Calculated properties

| formula | symmetry | case | observed | functional | remark | electron affinity χ [eV] |
|---|---|---|---|---|---|---|
| cesium chloride CsCl | Pm$\bar{3}$m, no. 221 | (1 1 0) slab, 16.8 Å thick layer | - | PBE+D4 | - | 0.90 |
| BSb | - | 2D slab | - | RPBE | - | 3.95 |
| gallium aluminum nitride Ga$_{5}$AlN$_{6}$ | P31m, no. 157 | (10$\bar{1}$0) slab, 9.5 Å thick layer | - | HSE06@PBE | - | 3.45 |
| ordered Ga$_{0.5}$Al$_{0.5}$P$_{0.75}$As$_{0.25}$ (0 1 0) | Cm, no. 8 | 5.9 Å thick layer | - | r2SCAN+rVV10 | - | 5.00 |
| MoSeTe | P6$_{3}$mc, no. 186 | 2D slab, thickness 1 layer | - | LDA | doubtful | 4.50 |
| ZrO2 | Pca21 | (100) surface, 5.3 Å film | ZrO2 (phase not stated): electron affinity = 2.4 eV | PBE | doubtful: the cells may differ in a second way, such as a distortion that only some of them made, so their differences needn't come from the stated change | 3.50 |
| silver gallium oxide AgGaO$_{2}$ | P3m1, no. 156 | (11$\bar{2}$0) slab, 6.3 Å thick layer | - | PBE | - | 5.26 |
| SnSi2Ge3 | I-4m2 | (100) surface, 4.1 Å film, hydrogen-capped | - | LDA | - | 3.12 |
| Ga3TeSeS | - | 2D sheet | - | HSE06 | doubtful: the run may have ended in a false, metastable or unconverged electronic or spin state | 3.65 |
| BiSbSeTe2 | R3m | sheet, 2 layers | - | RPBE+D3 | doubtful | 5.05 |
| MoSeS | C2/m, no. 12 | 2D slab, thickness 1 layer | - | LDA | - | 3.90 |
| γ-Y$_{2}$Si$_{2}$O$_{7}$ (0 1 0) | P2$_{1}$/c, no. 14 | 10.8 Å thick layer | - | LDA | - | 2.70 |
| tantalum oxide Ta$_{2}$O$_{5}$ | Cmmm, no. 65 | (1 0 0) slab, 3.9 Å thick layer | Ta2O5 (phase not stated): electron affinity = 3.3 eV | HSE06@PBE | - | 3.20 |
| SnSiGe2 | R3m | (11-20) surface, 6.3 Å film, hydrogen-capped | - | LAK | - | 3.22 |
| CsMgCl3 | - | (11-20) film, about 7 Å thick (on the ordered crystal's own axes) | - | PBEsol+D3(BJ) | - | 2.01 |
| Sc$_{2}$Ge$_{2}$S$_{5}$ | - | 2D slab | - | PBEsol | - | 5.09 |